DFT results

CrNb₂S₄Se₂ [Pm, #6] | r²SCAN+rVV10 | net spin moment: 0.00 μ_B/atom
CsMnTe₃U [Cmcm, #63] | r²SCAN+rVV10 | net spin moment: 0.33 μ_B/atom
CuTe₂Zr [P2₁/m, #11] | r²SCAN+rVV10 | net spin moment: 0.00 μ_B/atom
Fe₂PtTi [P4/mmm, #123] | r2SCAN | net spin moment: 0.96 μ_B/atom
AlF₆FrNi [Imma, #74] | r²SCAN+U | net spin moment: 0.00 μ_B/atom
Ni(SCN)2 [C2/m] | r²SCAN+rVV10 | net spin moment: 0.00 μ_B/atom
AlNbV₂ [Fm-3m, #225] | r2SCAN | net spin moment: 0.00 μ_B/atom
LaFeGeSi [P21/m] | r2SCAN | net spin moment: 0.00 μ_B/atom
Co₂Sc₂Zn [C2/c, #15] | r2SCAN | net spin moment: 0.00 μ_B/atom
AuI₆Mn [C2/m, #12] | r²SCAN+U+rVV10 | net spin moment: 0.50 μ_B/atom
O₆Pa₂Th [P-3m1, #164] | r2SCAN | net spin moment: 0.22 μ_B/atom
PdSbU [P6₃/mmc, #194] | r2SCAN | net spin moment: 1.00 μ_B/atom